Computed values

According to MS-PBEl, Ti2CrIr2CuGa2 [P-4m2] (remark: doubtful: it includes the strain energy of another functional's geometry) has an E<sub>form</sub> of -0.59 eV per atom. According to DFT-r2SCAN, tetragonal ZrVCu<sub>2</sub>Sn<sub>4</sub> [P4mm] has an E<sub>form</sub> of -0.06 eV per atom. At the vdW-DF2 level, rhombohedral ZnFeCr<sub>3</sub>AlSe<sub>8</sub> [R3m] (remark: not the ground state; doubtful: it includes the strain energy of another functional's geometry) shows an E<sub>form</sub> of -0.53 eV per atom. According to DFT-PBEsol, rhombohedral Ta<sub>5</sub>Ge<sub>2</sub>C<sub>3</sub> [R-3m] has an E<sub>form</sub> of -0.57 eV per atom. At the WC level, rhombohedral MgTiCl<sub>6</sub> [R-3] shows an E<sub>form</sub> of -1.78 eV per atom. At the DFT-r2SCAN level, CsScSe2 [C2/c] shows an E<sub>form</sub> of -1.75 eV per atom. At the DFT-PBEsol level, rhombohedral YLuO<sub>3</sub> [R-3c] shows an E<sub>form</sub> of -3.48 eV per atom. At the r2SCAN+rVV10 level, C16H11ClO [P1] (remark: doubtful: it includes the strain energy of another functional's geometry) shows an E<sub>form</sub> of -0.09 eV per atom. According to MS-B86bl, orthorhombic WIr<sub>2</sub>Co [Amm2] has an E<sub>form</sub> of -0.28 eV per atom. According to MACE-MPA-0 (machine-learned potential), monoclinic Ga<sub>2</sub>Al<sub>4</sub>P<sub>3</sub>As<sub>3</sub> [Cm] has an E<sub>form</sub> of -0.50 eV per atom. According to DFT (LDA), trigonal TaMo<sub>3</sub>S<sub>7</sub>Te [P3m1] (remark: doubtful: it includes the strain energy of another functional's geometry) has an E<sub>form</sub> of -1.00 eV per atom. At the r2SCAN+D3(BJ) level, trigonal WMo<sub>2</sub>S<sub>2</sub>Se<sub>4</sub> [P3m1] shows an E<sub>form</sub> of -0.81 eV per atom. According to DFT-HSE06, trigonal Co<sub>3</sub>In<sub>2</sub> [P-3m1] (remark: doubtful: it includes the strain energy of another functional's geometry) has an E<sub>form</sub> of -0.01 eV per atom. At the DFT-HSE06 level, CoMn2TaO6 [P1] (remark: doubtful: it includes the strain energy of another functional's geometry) shows an E<sub>form</sub> of -2.17 eV per atom. According to PBEsol+D3(BJ), tetragonal Sr<sub>5</sub>Bi<sub>2</sub>OTe [P4/mmm] (remark: doubtful: it includes the strain energy of another functional's geometry) has an E<sub>form</sub> of -1.59 eV per atom. At the DFT-r2SCAN level, tetragonal Cr<sub>2</sub>MoAu<sub>12</sub> [I4/m] (remark: doubtful) shows an E<sub>form</sub> of 0.02 eV per atom.